W(110) + 21.2 F/nm² (adsorbed on the bare surface), removal of one surface atom as WF4(g), 0.85 nm² slab cell / RPBE//r²SCAN+rVV10 (remark: not checked against measurements; a rebuilt layer, which a real surface needn't reach; an upper bound) / E_removal (easiest site found, any ligands from the surface): 2.09 eV
amorphous Nb2O5, one Ar atom, at one cell's lowest site, centred 2.98 Å from the nearest atom of the undisturbed glass, closest contact Ar to O 3.15 Å / r²SCAN on r²SCAN+rVV10 geometries (remark: not checked against measurements; a learned potential made the glass; bonds of the glass change) / incorporation energy E_inc (free-gas reference, negative means bound): -0.04 eV
Mo(110), with half a layer of O in threefold hollows (2×1), In atom (bonded to 3 C, and to O of the surface) of intact adsorbed InMe3, coverage 0.89 per nm² / PBEsol ΔSCF on r²SCAN+rVV10 geometries (remark: not checked against measurements; at best metastable, as a reacted form is lower) / core-level In 3d5/2 binding-energy shift (relative to In bonded to 3 C in gaseous InMe3, after adding the adsorbate-free surface's work function): -1.82 eV
In-Ga-Zn oxide (amorphous, 2:2:1 metal atomic ratio), Zn atom (bonded to 5 O; 3.95 Å from the defect) at interstitial H (charge -1; as H on metal; nearest metals Ga at 1.6 Å, In at 2.5 Å, Zn at 3.3 Å, Zn at 3.3 Å and In at 3.3 Å) / r2SCAN meta-GGA (remark: not checked against measurements; a learned potential made the glass; usually not the lowest form at this charge; without the cell's charged background, about 0.2 eV higher per unit of positive charge; with the core hole its sign may differ) / Zn 1s binding energy shift without final-state effects, relative to the Zn average in the defect-free film: -0.19 eV / Zn 1s BE shift (initial state only, same atom, defective minus pristine): -0.12 eV
vanadium on W's site beside a vacancy of S in free-standing monolayer 2H-WS2 / r²SCAN+rVV10 (remark: such values missed their lab check) / (-1/-2) thermodynamic transition level above the valence band edge: 2.60 eV / (-1/-2) thermodynamic transition level below the conduction band edge: -0.63 eV / CTL (-1/-2) w.r.t. vacuum: -3.35 eV
HF-mediated Si–Ge bond scission in the SiGe model cluster SiH(GeH3)2-GeH3 in water, associative pathway, 3 additional explicit waters, etchant concentration 1 mol/L / r²SCAN-D4/SMD//B3LYP-D4 (remark: this method missed its lab check) / reactant-complex free energy at 25 °C, referenced to the free reactants: 28.8 kJ/mol / ΔG(INT1, adduct) at 25 °C relative to separated reactants: 78.9 kJ/mol / Gibbs free energy of TS2 (Si–Ge bond cleavage with H transfer) relative to the separated reactants at 25 °C: 105.0 kJ/mol / free energy of intermediate 2, with the bond cleaved and a new group on the centre, relative to the isolated reactants at 25 °C: 98.5 kJ/mol / product-complex free energy at 25 °C, referenced to the free reactants: -13.9 kJ/mol
amorphous indium-zinc oxide (5:1 In:Zn), O atom (neighbours In at 2.01 Å (which has 5 O), In at 2.08 Å (5 O), In at 2.09 Å (6 O)), non-defective cell, melt-quench realization 1 / LAK ΔSCF on r²SCAN geometries (remark: not checked against measurements; a learned potential made the glass) / core-electron binding energy shift ΔCEBE of O 1s from the O mean in the defect-free film: 0.33 eV
gaseous SiCl3(NCO), name: trichloro(isocyanato)silane / ωB97X-D3(BJ) / zero-point energy correction: 0.545 eV / largest harmonic wavenumber: 2397 1/cm
β-Ga2O3, C interstitial (C(i)), total magnetic moment 0 μB for q = 0 and 1 μB for q = -1, metastable configuration at q = 0 / r2SCAN meta-GGA (remark: a lower electronic state was found; one vibration describes it poorly; from an extrapolated curve; such values missed their lab check) / HR factor, q = -1, starting at the q = 0 geometry: 79
wurtzite-type AlN doped with zinc on 2.08% of the cation sites and oxygen on 2.08% of the anion sites, stress-free, one Al47ZnN47O SQS, homogeneous ferroelectric reversal along the path through the layered-hexagonal nonpolar reference / r²SCAN+rVV10 (remark: not checked against measurements) / ΔEsw (switching barrier): 225.8 meV per formula unit / E_reversed − E_initial (dopants fixed in place): 0.0 meV per formula unit
hydrogen interstitial defect in a-Ga-Zn-O, Ga/Zn = 1/2, N = 156 atoms, sample 7, EF − E_CBM = 0, with respect to ½H2 / HSE06 (relaxed in HSE06) (remark: a learned potential made the glass; not checked against measurements; includes a lasting rearrangement of the glass) / lowest formation energy over all sites for a hydroxyl next to two trapped electrons at charge -1: 0.03 eV
YPd [Cmcm], axes a < c < b / PBEsol + Boltzmann transport with electron-phonon scattering (remark: the same calculation in r2SCAN missed its lab check on Hall coefficients for a constant mean free path; so anisotropic that a polycrystal's value can lie far from the mean; the functionals disagree on the Hall coefficient's sign) / initial slope dρ_H/dB of the ordinary Hall resistivity for B ∥ a at 295 K (negative if electron-like): -0.310 ×10⁻¹⁰ m³/C / low-field ordinary Hall constant at 295 K for a field applied along the b direction (positive if hole-like): 0.834 ×10⁻¹⁰ m³/C / initial slope dρ_H/dB of the ordinary Hall resistivity at 295 K for B ∥ c (negative if electron-like): -0.249 ×10⁻¹⁰ m³/C / ordinary ⟨RH⟩ (295 K, B → 0, orientation average): 0.092 ×10⁻¹⁰ m³/C / phonon-limited μH at 295 K (from directional averages): 0.64 cm² V⁻¹ s⁻¹
interfacial fluorine interstitial in coincidence-matched C54-TiSi2(001)/TiN(111) with the TiN slab terminated by Ti, most stable site, one solute atom per 1.38 nm², matched at 7:19 surface cells, rotated by 4.2°, TiN strained by -3.1% and -3.6%, with a the shortest axis and c the longest / r2SCAN meta-GGA (remark: an idealized interface, with no sites tried inside the TiN; may not be fully relaxed; the host has moments that may be an artifact; the interface was relaxed in a higher electronic state) / r_min(F–Ti) measured from the solute: 2.06 angstrom / r_min(F–Si) measured from the solute: 2.75 angstrom / r_min(F–N) measured from the solute: 2.83 angstrom / Bader charge of solute F: -0.86 e / on-site moment of the F solute by Hirshfeld population analysis: 0.02 μB / V_Voronoi of the F solute: 12.8 Å³
Ta4N3 [I4/mmm], dissolved Ru, an ordered alloy, rich limits set by the pure elements or spontaneous vacancies, ignoring other compounds / RPBE on r²SCAN geometries (remark: the same calculation in r2SCAN missed its lab check) / equilibrium activation energy Q for diffusion via Ta vacancies in the Ta-rich limit, measured from its lowest-energy site: 3.42 eV / equilibrium activation energy for diffusion by the Ta vacancy mechanism, relative to its most stable site (N-rich limit): 3.33 eV
Co at the Σ11 (332)[1-10] symmetric tilt grain boundary in fcc Cu, substituting for Cu, 0.83 solute atoms per nm² / PBEsol + Landauer transport (remark: the same calculation in r2SCAN missed its lab check on pure metals' clean boundaries; the solute hardly binds there; the solute's site lies off the boundary plane; what a magnetic solute adds depends strongly on the functional; may not be converged) / segregation-induced change in GB specific resistance: 0.072 fΩ m² / resistance-area product: 0.254 fΩ m² / R̄: 22.2 % / G/A (Landauer): 0.8732 ×10¹⁵ S/m²
wurtzite AlN with 33.3% La on the cation sublattice, film orientation (0001), +3% biaxial strain, Al32La16N48 simulation cell, one quasi-random structure / DFT-LDA (remark: not checked against measurements) / basal-plane static dielectric constant at fixed strain: 17.30 / ε33^S (static): 19.39